formula	space group	case	functional	remark	result
monoclinic HfO2	P21/c	interstitial Cu, in its lowest form at each charge	HSE06	the supercell may bias an open shell's anisotropy; not checked against measurements	lowest of the three principal elastic dipole components, charge +2, Fermi level pinned to the VBM (positive = lattice dilation) 1.9 eV; middle eigenvalue of the elastic dipole tensor, charge state +2, EF at the valence band maximum (positive for lattice expansion) 10.2 eV; largest principal value of the elastic dipole tensor in charge state +2 with the Fermi level at the VBM (positive for lattice expansion) 14.4 eV
reaction Mo(CH2CHCH2)Cp(CO)2* → Mo(CH2CHCH2)(CO)2* + (Cp)* on Mo(321)	-	-	harmonic transition-state theory on RPBE//rev-vdW-DF2	the barrier may be far too high, as the path may not begin at the reactant's lowest pose	log10(k1/s⁻¹), forward step, T = 200 °C 9.4; log10(k1/s⁻¹), forward step, T = 300 °C 10.3; log10(k1/s⁻¹), forward step, T = 400 °C 11.0; log10 of the backward rate constant in site⁻¹ s⁻¹ at 300 °C and unit coverages -8.4; log10 of the probability of reaction per surface impingement from the gas at 300 °C 0.0
amorphous In-Ga-Zn oxide (In:Ga:Zn = 2:2:1)	-	Ga atom (bonded to 4 O; 3.45 Å from the defect) at interstitial H (charge -1; as a hydroxyl; nearest metals Ga at 2.7 Å, In at 2.7 Å, In at 2.8 Å, In at 2.9 Å and In at 3.1 Å)	HSE06 on r2SCAN geometries	such values missed their lab check; a learned potential made the glass; metals trap two of the electrons, and in HSE06 such forms are almost never as stable as charge +1; the sign means little, as η is near 1	C_Q(⁷¹Ga) 16.9 MHz
gas-phase ligand exchange NiCp2 + AlCl3 → NiCpCl + AlCpCl2	-	-	ωB97X-D3(BJ)	-	length of the newly formed Ni–Cl bond in the first product 2.10 Å; Mayer's bond order for the new nickel-chlorine bond in the first-listed product 1.02; first product's Hirshfeld charge on nickel 0.26 e; d(Al–C) of the new bond in the second product 2.19 Å; MBO(Al–C) for the new bond in the second product 2.18; Al Hirshfeld charge (product 2) 0.46 e
amorphous SiO2 surface bearing 4.1 OH groups per nm²	-	reaction O-H* + Si(nPr)Cl3 → O-Si(nPr)Cl2* + HCl (first ligand exchange), 1.45 nm² simulation cell	r2SCAN+rVV10	this method missed its lab check on barriers; a higher saddle may lie on the way; one patch of a glass that a learned potential made	activation energy with respect to the adsorbed reactant 1.27 eV; saddle-point energy relative to the separated reactants 0.46 eV; reverse reaction barrier relative to the adsorbed product state 1.17 eV; energetic span of the reaction path, desorption included (largest rise from any state to a later one) 1.27 eV
reaction TiCl4(g) + 2 SiHCl3(g) + 4 H2(g) → TiSi2(s) + 10 HCl(g)	-	-	CCSD(T) with measured sublimation enthalpies and rev-vdW-DF2's formation energy of the solid	-	ΔH_298K for the reaction 6.74 eV
AlCl adsorbed on Al/Sc-terminated Al3Sc(111)	-	-	detailed balance with unit sticking on RPBE//rev-vdW-DF2	the same calculation in rev-vdW-DF2 missed its lab check on binding energies	log₁₀ of the desorption rate coefficient in s⁻¹ at 200 °C -2.7; log₁₀ of the desorption rate coefficient in s⁻¹ at 300 °C 0.5; log₁₀ of the desorption rate coefficient in s⁻¹ at 400 °C 2.7
fluorine interstitial impurity at the Σ3 (112)[1-10] symmetric tilt grain boundary of CsCl-type NiAl	-	solute concentration at the boundary of 1 atom/0.80 nm²	RPBE	not checked against measurements	ΔW_sep per solute atom (Rice-Wang), solute at the most stable site of either fracture surface, negative for embrittlement -3.69 eV
Pca2₁ Hf0.5Zr0.5O2 with 6.25% La on cation sites, compensated by vacancies on 1.56% of O sites	-	film orientation (111), +3% biaxial strain, Hf15Zr15La2O63 simulation cell, one quasi-random structure	r2SCAN+rVV10	-	density 7.844 g/cm^3; effective frequency of the polar lattice vibrations 226 cm⁻¹
a free-standing (111) film of 5 cation layers cut from polar orthorhombic (Pca21) ZrO2	-	polar axis c, with 2 × (O replaced by NH) on each face per 46 Å² cell	r2SCAN+rVV10	not checked against measurements; sensitive to the arrangement of H; the k-mesh can miss a band edge	ionization energy at the positive polar face 4.78 eV; ionization energy (IE) at the face with negative polarization charge 6.19 eV; EA (positive polar face) 1.75 eV; χ (P⁻ surface) 3.15 eV; calculated energy gap (counting any surface states) 3.04 eV
Cl-terminated Si0.5Ge0.5(100)-(2×1) with one Cl per dimer atom	-	etch step (*Ge)(*Si)GeCl2 + HCl(g) → (*Si)GeCl3 + *GeH (HCl breaking the Ge-Ge back bond; once the site has reacted with 1 HCl), at the Ge that starts bonded to Cl at 2.17, Cl at 2.18, Si at 2.41 and Ge at 2.45 Å, whose 2.45 Å bond breaks, 1.22 nm² cell	r2SCAN+rVV10	includes the strain of a crowded layer; one random arrangement of the alloy	Δμz per cell (TS − initial surface, z pointing out of the surface) 0.07 e Å; Hirshfeld atomic charge q(Cl) of the reacting atom at the TS 0.01 e; Hirshfeld atomic charge q(H) of the reacting atom at the TS 0.01 e; outward supercell dipole with surface-bound products minus that of the starting surface 0.00 e Å
gas-phase oxidative addition Rh(hfac)(CO) + NH3 → RhH(hfac)(NH2)(CO)	-	hfac: hexafluoroacetylacetonate	ωB97M-V//ωB97X-D3(BJ)	-	κ_Eck at 100 °C for the highest-lying TS 1.4; κ_Eck at 200 °C for the highest-lying TS 1.2; κ_Eck at 300 °C for the highest-lying TS 1.2; κ_Eck at 400 °C for the highest-lying TS 1.1
Hf0.5Zr0.5O2:Cr (6.25 cat%) in the monoclinic P21/c phase with compensating V_O on 1.56% of sites	-	fully relaxed Hf15Zr15Cr2O63 supercell, one special quasi-random structure	r2SCAN+rVV10	-	beta angle of the monoclinic unit cell 99.3 degrees; volume per cation site 34.50 Å³; total spin moment of the supercell, FM-initialized 6 μB
gas-phase dissociation SiMe(vinyl)⁺ → Si(vinyl)⁺ + CH3	-	-	ωB97M-V//ωB97X-D3(BJ)	not checked against measurements	ΔE_diss(0 K) 2.07 eV
GaAs(100)-(2×2), ending in As dimers with one H each	-	band of the As-H stretch of AsH bonded to As and two Ga (4 modes per cell), slab model with a cell area of 1.3 nm²	rev-vdW-DF2	-	intensity-weighted band center in the harmonic approximation 2078 cm⁻¹
GaN (gallium mononitride)	-	substitutional Se impurity at the N site (SeN), q = +1, n_def = 1 × 10²⁰ cm⁻³, no scattering by free carriers	r2SCAN + T-matrix and Boltzmann transport	this method missed its lab check on dopants that give free carriers; the defect's scattering is probably a little low	average phonon-defect relaxation rate 1/τ at 1 THz, force-constant change only 0.024 ns⁻¹; average phonon-defect relaxation rate 1/τ at 1.5 THz, force-constant change only 0.14 ns⁻¹; average phonon-defect relaxation rate 1/τ at 2 THz, force-constant change only 0.57 ns⁻¹; average phonon-defect relaxation rate 1/τ at 3 THz, force-constant change only 6.7 ns⁻¹; average phonon-defect relaxation rate 1/τ at 4 THz, force-constant change only 78 ns⁻¹; average phonon-defect relaxation rate 1/τ at 6 THz, force-constant change only 49 ns⁻¹
Ruddlesden-Popper Ca4Zr3O10	-	stress-free, space group P21/c, the ideal Ruddlesden-Popper cell's axes a ≤ b	LDA	not checked against measurements; the Ruddlesden-Popper cell can't hold tilts that may lower it	average cation–anion–cation bond angle between linked octahedra 144.6 degrees; greatest deviation of any interaxial angle from 90° 2.0 degrees
dissociative electron attachment to gas-phase HfCl3(NSi2H6) yielding HfCl2(NSi2H6)⁻ + Cl	-	-	r2SCAN-D4//ωB97X-D3(BJ)	not checked against measurements	minimum energy thermochemically required for the reaction at 0 K 4.03 eV
amorphous InGaZnO4 of low density (5.24 g/cm³)	-	O atom (bonded to 2 In and 2 Zn; 3.35 Å from the defect) at an O vacancy holding one H (charge -1; as H on metal; the missing O was bonded to 1 In, 1 Ga and 1 Zn; nearest metals Ga at 1.7 Å, Zn at 1.9 Å, Zn at 2.9 Å, In at 3.2 Å and In at 3.6 Å)	r2SCAN	not checked against measurements; a learned potential made the glass; it may ionize in a larger cell; metals trap two of the electrons, and in HSE06 such forms are almost never as stable as charge +1; without the cell's charged background, about 0.2 eV higher per unit of positive charge; with the core hole its sign may differ	initial-state O 1s binding energy relative to the average for oxygen in the defect-free film -0.28 eV; ΔEB(O 1s, initial state) with respect to the same site in the defect-free cell 0.04 eV
free-standing (011) slab of monoclinic (P21/c) Hf0.5Zr0.5O2 with 8 cation layers	-	Hf and Zr ordered in alternating planes, 3 × (O → 2 F) per face per 38 Å² surface cell	r2SCAN+rVV10	not checked against measurements	mean bond length of F bound to 1 cation (at the face with the higher vacuum level) 1.88 Å; mean Bader charge of F bound to 1 cation (at the face with the higher vacuum level) -0.64 e; average bond length d_avg of F coordinated to 2 metal atoms at the surface with higher E_vac 2.12 Å; mean atoms-in-molecules (AIM) charge per F atom bonded to 2 cations at the face whose vacuum level lies higher -0.73 e; average bond length d_avg of F coordinated to 3 metal atoms at the surface with higher E_vac 2.21 Å; mean atoms-in-molecules (AIM) charge per F atom bonded to 3 cations at the face whose vacuum level lies higher -0.78 e
an isolated pair of neutral S and Ba atoms	-	lowest electronic state found, spin-unrestricted	scalar-relativistic r2SCAN	-	⟨S²⟩(R = 0.6 Å) 2.01; ⟨S²⟩(R = 0.7 Å) 2.01; ⟨S²⟩(R = 0.8 Å) 2.01; ⟨S²⟩(R = 0.9 Å) 2.01; ⟨S²⟩(R = 1 Å) 2.00; ⟨S²⟩(R = 1.1 Å) 2.00
β-Si3N4(0001) functionalized with NH2 at 6.0/nm² and NH at 6.0/nm²	-	band of the N-H stretch of hydrogen-bonded NH2 bonded to two Si (the higher in wavenumber of 2 such; one mode per cell) at the reacting site before the step N-MoF5* + NH3 → N-MoF4(NH2)* + HF (earlier: MoF6 binds at N-H and loses F as HF; one surface proton had also moved), slab model with a cell area of 1.5 nm²	rev-vdW-DF2	-	average length of the stretching bonds 1.056 Å
Al_Rh at the asymmetric Σ75 (3 -4 0)/(2 -11 10) GB (θ = 52.2°) in CsCl-structured RhAl	-	energetically preferred among the arrangements tried, N_antisite/A = 3.01 nm⁻²	PBEsol + Landauer transport	the same calculation in r2SCAN missed its lab check on pure metals' clean boundaries; may not be converged	resistance–area product (RA) 4.63 fΩ m²; mean electron reflection probability for incidence from the (3 -4 0) grain 66.5 %; mean electron reflection probability for incidence from the (2 -11 10) grain 66.4 %; area-normalised Landauer conductance, G/A 0.1435 ×10¹⁵ S/m²
O2 adsorbed on freestanding monolayer h-BN	-	non-dissociative adsorption, θ = 0.74 nm⁻²	r2SCAN+rVV10	-	Q_Bader(adsorbate), net -0.01 e; vacuum level shift ΔE_vac due to adsorption 0.00 eV; absolute value of the Hirshfeld magnetic moment on the adsorbate 1.98 μB